Calculated properties

Calculations on EtOH adsorbed on dried amorphous SiO2, with strained, exposed Si and 1.4 free OH per nm² (undissociated, 0.69 molecules/nm²) with CCSD(T)-corrected RPA+rSE//r2SCAN+rVV10 (remark: this method missed its lab check; one small patch, and a learned potential made the glass; the surface is metastable, as it has a lower form) yield an E_ad (negative values indicate attraction to the surface) of -1.41 eV.